{"formula": "PtHfO₄", "sg": "P2/m, monoclinic", "case": "temperature: 300", "xc": "r²SCAN", "lattice thermal conductivity κL in the c direction at room temperature from the phonon BTE with the r2SCAN functional [W/(m K)]": 3.67}
{"formula": "CsSc₂Te₄", "sg": "P2/m, monoclinic", "xc": "r²SCAN", "calculated bandgap energy [eV]": 0.00}
{"formula": "YAuO₂", "sg": "R3̄m, rhombohedral", "xc": "r²SCAN", "bulk modulus [GPa]": 125}
{"formula": "Os2TiAl", "sg": "P4/mmm", "xc": "r²SCAN", "cell volume per atom [Å³ per atom]": 14.1}